Simulation summary

When the etch step (*Si)2GeCl2 + HCl(g) → (*Si)GeCl3 + *SiH (HCl breaking the Ge-Si back bond; once the site has reacted with 1 Cl2; Ge in place of the reacting Si atom) on Si(100)-(2×1) passivated with one Cl per dimer atom (two per dimer) (surface area of 1.18 nm² per cell) is calculated with RPBE//r²SCAN+rVV10 (remark: not checked against measurements; includes the strain of a crowded layer), the adsorption energy E_ads prior to reaction, with negative values for exothermic adsorption is -0.14 eV and the ΔE from the separated reactants to the product is 0.04 eV.